GeBiSb3Te7 in P3m1, -3.6% biaxial strain in the (0001) plane, other dimensions held by rev-vdW-DF2 -> nearest-neighbor distance averaged over all atoms 2.991 Å, minimum distance from Sb to its nearest neighbors 2.980 Å, maximum distance from Sb to its first-shell neighbors 3.138 Å
MnBi₂Te₄ in R3̄m, rhombohedral, +3% biaxial strain in the (0001) plane, other dimensions held by rev-vdW-DF2 -> nearest-neighbor distance averaged over all atoms 3.035 Å, minimum distance from Bi to its nearest neighbors 3.087 Å, maximum distance from Bi to its first-shell neighbors 3.338 Å
Zr₂GeO₃ in P6̄m2, hexagonal, on the lattice of Ti2GeO3 by PBEsol -> nearest-neighbor distance averaged over all atoms 2.192 Å, ⟨d⟩ from the Zr site to its 6 NNs 2.174 Å
Si3C2Ge in Pmm2, +1.6% biaxial strain in the (010) plane, other dimensions held by PBEsol (remark: doubtful: the k-mesh, or the interpolation on it, may be too coarse) -> nearest-neighbor distance averaged over all atoms 2.002 Å, minimum distance from Ge to its nearest neighbors 2.330 Å, maximum distance from Ge to its first-shell neighbors 2.415 Å
ordered Ga₁.₅Al₀.₅O₃ in R3, rhombohedral, +2% biaxial strain in the (0001) plane, other dimensions held by PBE -> nearest-neighbor distance averaged over all atoms 1.956 Å, minimum distance from Al to its nearest neighbors 1.929 Å, maximum distance from Al to its first-shell neighbors 2.013 Å
ordered Sn₀.₅Ge₀.₅N in Ima2, orthorhombic, +1.2% shear strain between [001] and [100] by PBEsol -> nearest-neighbor distance averaged over all atoms 1.954 Å, minimum distance from N to its nearest neighbors 1.831 Å, maximum distance from N to its first-shell neighbors 1.903 Å
HfSiO4 in F-43m, on the lattice of GeSiO4 by PBE -> nearest-neighbor distance averaged over all atoms 1.590 Å
t-ZrO₂, +2% uniaxial strain along [001], other dimensions held by PBEsol -> nearest-neighbor distance averaged over all atoms 2.068 Å, minimum distance from Zr to its nearest neighbors 2.068 Å, maximum distance from Zr to its first-shell neighbors 2.068 Å
Co2Pt3PdNi2 in Pmm2, -3% biaxial strain in the (100) plane, other dimensions held by PBE -> nearest-neighbor distance averaged over all atoms 2.551 Å, minimum distance from Pd to its nearest neighbors 2.579 Å, maximum distance from Pd to its first-shell neighbors 2.699 Å
InTe, sheet by PBEsol -> nearest-neighbor distance averaged over all atoms 2.804 Å, distance between the outermost atomic planes 5.551 Å, a 4.286 Å, ⟨d⟩ from the Te site to its 3 NNs 2.839 Å
ordered Mg₀.₅Zn₀.₅O in P3m1, trigonal, +3% shear strain between [1-100] and [11-20] by PBE -> nearest-neighbor distance averaged over all atoms 1.994 Å, minimum distance from Zn to its nearest neighbors 2.005 Å, maximum distance from Zn to its first-shell neighbors 2.007 Å
FeCoTi₄O₈ in F4̄3m, cubic by PBEsol (remark: doubtful) -> nearest-neighbor distance averaged over all atoms 1.950 Å, ⟨d⟩ from the Co site to its 4 NNs 1.906 Å
Ni₉Sn₂Sb in I4/mmm, tetragonal, +3% uniaxial strain along [100], other dimensions held by PBE -> nearest-neighbor distance averaged over all atoms 2.612 Å, minimum distance from Sn to its nearest neighbors 2.628 Å, maximum distance from Sn to its first-shell neighbors 2.725 Å
TiMoS₄ in P6̄m2, hexagonal, +0.75% shear strain between [11-20] and [1-100] by r2SCAN+D3(BJ) -> nearest-neighbor distance averaged over all atoms 2.410 Å, minimum distance from Mo to its nearest neighbors 2.414 Å, maximum distance from Mo to its first-shell neighbors 2.420 Å
Gd₂O₃ in P3̄m1, trigonal, on the lattice of La2O3 by PBEsol -> nearest-neighbor distance averaged over all atoms 2.415 Å, ⟨d⟩ from the Gd site to its 7 NNs 2.507 Å
WS₂, atomically thin sheet, -2% biaxial strain in its plane by PBE -> nearest-neighbor distance averaged over all atoms 2.407 Å, distance between the outermost atomic planes 3.189 Å, minimum distance from W to its nearest neighbors 2.407 Å, maximum distance from W to its first-shell neighbors 2.407 Å